Calculated properties

Calculations on Au<sub>4</sub>C<sub>3</sub> [R-3m, no. 166] with PW91 yield a density of electronic states g(E) within roughly 0.2 eV on either side of the Fermi level of 0.423 states/eV per atom.

Calculations on SnMgTe2 [R-3m] with rSCAN (remark: doubtful) yield a density of electronic states g(E) within roughly 0.2 eV on either side of the Fermi level of 0.033 states/eV per atom.

Calculations on SbTe<sub>4</sub> [P4/mcc, no. 124] with r²SCAN (remark: doubtful) yield a density of electronic states g(E) within roughly 0.2 eV on either side of the Fermi level of 0.325 states/eV per atom.

With r²SCAN, we obtain for Ru<sub>2</sub>CuNi [P2/m, no. 10] (at 5 GPa) a density of electronic states g(E) within roughly 0.2 eV on either side of the Fermi level of 1.189 states/eV per atom and an average Fermi velocity of 3.576 10⁵ m/s.

Calculations on CuAuO<sub>2</sub> [R-3m, no. 166] with PBEsol yield a density of electronic states g(E) within roughly 0.2 eV on either side of the Fermi level of 0.464 states/eV per atom and an average Fermi velocity of 3.415 10⁵ m/s.

With PBEsol, we obtain for a 2D sheet of HfTeS<sub>2</sub> (remark: doubtful) a density of electronic states g(E) within roughly 0.2 eV on either side of the Fermi level of 0.060 states/eV per atom.

With LDA, we obtain for TiNbN2 [P-6m2] a density of electronic states g(E) within roughly 0.2 eV on either side of the Fermi level of 0.605 states/eV per atom and an average Fermi velocity of 2.452 10⁵ m/s.

With PBE, we obtain for HfZr2VN4 [P4mm] (-1% biaxial strain in the (001) plane) a density of electronic states g(E) within roughly 0.2 eV on either side of the Fermi level of 0.490 states/eV per atom, a spin polarization around the Fermi energy of 29.31 %, a largest atomic spin magnetic moment of 1.410 μ_B, a ΔE vs. the undeformed cell of 4.253 meV atom⁻¹ and an average in-plane normal stress (+ tensile, − compressive) of -5.841 GPa.